* GaP (gallium phosphide) [R3̄m], neutral Ga-on-P antisite, 28-atom cell, Ga-rich: LDA E_f 1.23 eV
* PdSeS [P2₁/c], neutral Se-site vacancy, 24-atom cell, from the pure elements: PW91 (remark: doubtful: it includes the strain energy of another functional's geometry) E_f 0.97 eV
* ordered GaAs₀.₂₅Sb₀.₇₅ [Amm2], neutral As-site vacancy, 32-atom cell, from the pure elements: PBE+D3(BJ) (remark: doubtful: it includes the strain energy of another functional's geometry) E_f 2.95 eV
* IrCu₂Al₃ [Cmmm], neutral Ir-site vacancy, 24-atom cell, from the pure elements: PET-MAD-S 1.6 (machine-learned potential) E_f 1.87 eV
* TiTaAl₆ [P4/mmm], neutral Ti-site vacancy, 32-atom cell, from the pure elements: PBE E_f 2.59 eV
* TaMoN₂ [P3̄m1], neutral Mo-site vacancy, 36-atom cell, from the pure elements: MACE-MPA-0 (machine-learned potential) E_f 0.38 eV
* ordered W₀.₇₅Mo₀.₂₅S₂ [Pmm2], neutral W-site vacancy (site 2 of 3), 24-atom cell, from the pure elements: LDA (remark: doubtful: it includes the strain energy of another functional's geometry) E_f 6.64 eV
* Ge2SSe [Cm], neutral S-on-Se antisite, 36-atom cell, from the pure elements: PBEsol E_f -0.07 eV
* CaCN₂ (calcium cyanamide) [C2/m], neutral Ca-site vacancy, under -0.5% of biaxial strain in the (0001) plane, 32-atom cell, from the pure elements: WC (remark: doubtful: it includes the strain energy of another functional's geometry) E_f 8.48 eV
* InGa₅Te₆ [Cm], neutral In-on-Ga antisite (site 2 of 5), 36-atom cell, from the pure elements: PBE+D3(BJ) E_f 0.23 eV
* ordered Ge₀.₇₅Si₀.₂₅ [P3m1], neutral Li interstitial defect, 36-atom cell, Ge-rich: LDA E_f -0.09 eV
* W₂CSi [P6₃/mmc], neutral Si-site vacancy, 32-atom cell, from the pure elements: r2SCAN (remark: doubtful: the cells may differ in a second way, such as a distortion that only some of them made, so their differences needn't come from the stated change) E_f 0.51 eV
* TaSi₃C₂Ge₂ [Pm], neutral Cu interstitial defect, 32-atom cell, from the pure elements: PBEsol (remark: doubtful: it includes the strain energy of another functional's geometry) E_f 0.01 eV
* SnPtTe₄ [P2/m], neutral Sn-on-Pt antisite, 24-atom cell, from the pure elements: r²SCAN+rVV10 (remark: doubtful: it includes the strain energy of another functional's geometry) E_f 1.24 eV
* Cu₂AlGaO₄ [P3̄m1], neutral Ga-on-Al antisite, 32-atom cell, from the pure elements: MACE-MPA-0+D3(BJ) (machine-learned potential) E_f 3.07 eV
* t-zirconia, neutral Li interstitial defect, 24-atom cell, O-rich: LDA E_f 1.55 eV